r2SCAN meta-GGA predicts that Al3PAsSb [C2221] has a volume of 24.0 Å³ per atom.